Computed values

With DFT-PBEsol, we obtain for P replacing C (P$_\text{C}$) in TiHfCN (R3m) (1 in 7) a density of states within about 0.4 eV of the Fermi level of 0.306 states/eV per atom.

Calculations on Fe3Pt4Ni5 (Pmmm) with DFT-r2SCAN yield a density of states within about 0.4 eV of the Fermi level of 0.648 states/eV per atom, a spin polarisation near the Fermi level of -57.95 % and a largest spin moment on one atom of 3.362 μB.

With LAK, we obtain for a neutral C vacancy in Ge3C (P-6m2) (32-atom cell) a density of states within about 0.4 eV of the Fermi level of 0.128 states/eV per atom.

Calculations on a neutral H interstitial in TaW3Si8 (C2/m) (36-atom cell) with DFT-PBE yield a density of states within about 0.4 eV of the Fermi level of 0.191 states/eV per atom.

Calculations on the neutral Ga vacancy (V$_\text{Ga}$) in BaPtZnGa (R3m) (32-atom cell) with DFT-PBEsol yield a density of states within about 0.4 eV of the Fermi level of 0.518 states/eV per atom.

Calculations on B replacing C (B$_\text{C}$) (next to 3 Si and 1 Sn) in Sn$_2$Si$_3$C$_4$Ge (P3m1) (1 in 16) with DFT-r2SCAN yield a density of states within about 0.4 eV of the Fermi level of 0.046 states/eV per atom.

Calculations on Ba$_2$Si$_3$Ge (Imm2) with DFT-PBEsol yield a density of states within about 0.4 eV of the Fermi level of 0.331 states/eV per atom and an energy of mixing from BaGe2 and BaSi2 in the I41/amd structure of 5.551 meV/atom.

Calculations on neutral interstitial C (C$_\text{i}$) in Mn (Fm-3m) (27-atom cell) with optB88-vdW (remark: doubtful) yield a density of states within about 0.4 eV of the Fermi level of 1.418 states/eV per atom.

With revTPSS, we obtain for a neutral Ag vacancy (site 3 of 3) in Ag3Sb (Pmm2) (32-atom cell) a density of states within about 0.4 eV of the Fermi level of 0.322 states/eV per atom.

Calculations on CoCu (R-3m) with SCAN yield a density of states within about 0.4 eV of the Fermi level of 0.543 states/eV per atom, a spin polarisation near the Fermi level of -50.12 % and a largest spin moment on one atom of 1.839 μB.

Calculations on the neutral Ta vacancy (V$_\text{Ta}$) in TaNbRu$_6$ (C2/m) (32-atom cell) with DFT-PBE yield a density of states within about 0.4 eV of the Fermi level of 1.134 states/eV per atom.

With DFT-PBE, we obtain for Ti$_6$GaAlC$_2$ (P4/mmm) a density of states within about 0.4 eV of the Fermi level of 0.648 states/eV per atom.